Simulation summary

Compound  Case  Method  Remark  Gibbs free energy of the reactant complex relative to the separated reactants at 25 °C [kJ mol⁻¹]  Gibbs free energy of the first transition state (Si-F bond formation) relative to the separated reactants at 25 °C [kJ mol⁻¹]  Gibbs free energy of the intermediate (adduct) relative to the separated reactants at 25 °C [kJ mol⁻¹]  ΔG of TS2 vs. separated reactants (Si–O cleavage, 25 °C) [kJ mol⁻¹]  G_rel of the product complex (25 °C, reference: infinitely separated reactants) [kJ mol⁻¹]
aqueous cleavage of the Si-O bond of Si((CH2)3NH2)(OH)2-OSiH3 (a cluster model of a low-k film or a silane's monolayer) by HF2⁻  plus 3 explicit H2O, etchant conc. 1 M, proceeding associatively  ωB97M-V/C-PCM//B3LYP-D4  this method missed its lab check  2.5  34.3  21.9  47.7  14.3